PbCdHg2Se4 [I-42m]; HSE06; formation energy -0.42 eV/atom
triclinic Sn2CdZnAs4 [P1, #1]; PBEsol; formation energy -0.11 eV/atom
monoclinic MoTi2Zr2C4 [Cm, #8]; MACE-MPA-0 (machine-learned potential); formation energy -0.67 eV/atom
AuSnSb [Pbca]; OFR2 (remark: doubtful: it includes the strain energy of another functional's geometry); formation energy -0.14 eV/atom
tetragonal Hg2AgBSe4 [I-4, #82]; revTPSS (remark: doubtful: it includes the strain energy of another functional's geometry); formation energy -0.06 eV/atom
LiNbO3-type ZnGeO3 [R3c, #161]; LDA; formation energy -1.88 eV/atom
Ti5Ru4Rh [P4/mmm]; PBEsol; formation energy -0.76 eV/atom
monoclinic Cu4Au2Pt3 [C2/m, #12]; r2SCAN+rVV10 (remark: doubtful: it includes the strain energy of another functional's geometry); formation energy -0.10 eV/atom
ScRh2Si2 [I4/mmm]; LDA; formation energy -1.08 eV/atom
tetragonal GaCu2AsSe4 [I-42m, #121]; PET-OMat-S (machine-learned potential); formation energy -0.23 eV/atom
orthorhombic BiIn3Au2Pd10 [Pmmm, #47]; PBEsol; formation energy -0.40 eV/atom
HfTiMoCu [P4mm]; HSE06 (remark: doubtful: it includes the strain energy of another functional's geometry); formation energy -0.07 eV/atom